Calculations on Rb2GeBr2I2 (space group I4/mmm) (+2% biaxial strain in the (001) plane, other dimensions held) with DFT (r2SCAN) yield a hole mass (harmonic mean over directions) of 0.233 m_e, an energy relative to the unstrained cell of 4.116 meV/atom and a mean in-plane stress, positive in tension of 0.830 GPa.
Calculations on LiCa$_2$AgCl$_6$ (space group R3) (external pressure of 0.5 GPa) with vdW-DF yield a hole mass (harmonic mean over directions) of 3.432 m_e.
With DFT-PBEsol, we obtain for Cu2NbVO6 (space group R3) (remark: doubtful) a hole mass (harmonic mean over directions) of 2.770 m_e.
Calculations on Cs$_3$NbO$_4$ (space group Imm2) with hybrid DFT (HSE06) (remark: doubtful) yield a hole mass (harmonic mean over directions) of 5.171 m_e.